Simulation summary

According to r²SCAN+rVV10 on rescaled PBEsol geometries, nickel disilicide(375) surface (fluorite structure, unreconstructed, vicinal to (111), terraces terminated by a complete Si-Ni-Si trilayer, most stable edge termination in PBEsol at mid-range chemical potentials, lowest-coordinated atom 5-fold Si, Si excess of 1 per period relative to bulk plus terraces) (remark: not checked against measurements) has a work function Φ of 4.8 eV.

According to DFT-r2SCAN, a Zn atom (neighbours O at 1.93, 2.01 and 2.04 Å; H at 1.64 Å; nearest metal Zn at 2.92 Å; 1.64 Å from the defect) at an O vacancy holding two H (charge +2; as one H on metal and a hydroxyl; the missing O was bonded to 4 Zn; nearest metals Zn at 1.8 Å, Zn at 2.1 Å, Zn at 2.7 Å, Zn at 2.9 Å and Ga at 3.5 Å) in amorphous In-Ga-Zn oxide (In:Ga:Zn = 1:3:6) (remark: not checked against measurements; a learned potential made the glass; without the cell's charged background, about 0.2 eV higher per unit of positive charge; with the core hole its sign may differ) has an initial-state ΔBE(Zn 1s) vs. the Zn mean in the defect-free film of 0.66 eV and a defect-induced initial-state shift in the Zn 1s binding energy of the same atom of 0.83 eV.

According to r²SCAN molecular dynamics, the recoil ejection of HfF from the surface of F-modified hydroxylated m-HfO2(-111) (2.3 terminal + 2.3 bridging OH/nm², 4.6 OH/nm² replaced by F) (kick away from the surface along its normal, on HfF as a whole incl. bridging ligands, 5 Hf-O, 1 Hf-F and 1 F-Hf anchoring bonds, Hf 1.19 Å below the topmost atom, 1.31 nm² cell, 0 K) (remark: not checked against measurements; may be off, as the trajectory didn't conserve energy well) has a kinetic energy left in the outward centre-of-mass motion of HfF2O once free of the surface, estimated for a recoil of 19.54 eV of 0.35 eV.

At the r²SCAN ΔSCF level, an O atom (neighbours Ga at 1.87 Å (which has 4 O), Ga at 2.02 Å (3 O), In at 2.10 Å (5 O), In at 2.34 Å (6 O); 2.65 Å from the defect) at an O vacancy holding two H (charge 0; as two H on metals; the missing O was bonded to 2 Ga; nearest metals Ga at 1.7 Å, Ga at 1.9 Å, Ga at 2.6 Å, In at 3.4 Å and In at 3.5 Å) in amorphous In-Ga-O with In:Ga = 1:2 (remark: not checked against measurements; a learned potential made the glass; includes a lasting rearrangement of the glass) shows an O 1s binding energy relative to the average for oxygen in the defect-free film of 0.58 eV.